Simulation summary

DFT (r2SCAN) predicts that the Y-Si pair (Y_Ge–Si_Ge) in quartz-type germania (charge -1, C1 symmetry, local vibrational mode: the 3rd highest of 7, in a phonon gap) (remark: its lab check passed, but had no case like this; the structure may be metastable in r2SCAN) has a harm. freq. of 661 cm-1, a harmonic LVM frequency ω with ³⁰Si instead of ²⁸Si as the defect Si atom of 657 cm-1 and a harmonic wavenumber after ¹⁶O → ¹⁸O isotopic substitution of one oxygen atom 1.65 Å from the defect's silicon of 647 cm-1.

transition-state theory with Eckart tunneling on ωB97M-V//ωB97X-D3(BJ) gives the gas-phase ligand exchange SiH(N(CH3)2)3 + SiH2Cl2 → SiCl(N(CH3)2)3 + SiH3Cl (remark: not checked against measurements; part of the path wasn't followed, so the barrier may be higher) a log10 of the reaction efficiency k/k_coll at 100 °C in the high-pressure limit of -23.5, a log10 of the reaction efficiency k/k_coll at 200 °C in the high-pressure limit of -19.9, a log10 of the reaction efficiency k/k_coll at 300 °C in the high-pressure limit of -17.4 and a log10 of the reaction efficiency k/k_coll at 400 °C in the high-pressure limit of -15.7.

HSE06 on r2SCAN geometries predicts that an O atom (bonded to 1 In and 2 Ga; 3.95 Å from the defect) at an O vacancy (charge 0; the missing O was bonded to 2 In and 2 Ga; nearest metals Ga at 1.6 Å, In at 2.0 Å, In at 2.2 Å, Ga at 2.2 Å and Zn at 3.5 Å) in amorphous phase of In-Ga-Zn-O with 2:3:1 cation stoichiometry (remark: such values missed their lab check; a learned potential made the glass) has a ¹⁷O NMR quadrupolar coupling parameter C_Q of 6.02 MHz.

optB86b-vdW gives a homobilayer of antiparallel GaSe-type GaTe in the AbbA BaaB configuration (stacking order: bottom → top, anions: uppercase) (remark: not checked against measurements) a valence-band maximum (VBM) vs. vacuum above the slab of -5.083 eV and a CBM vs. vacuum (top surface) of -4.243 eV.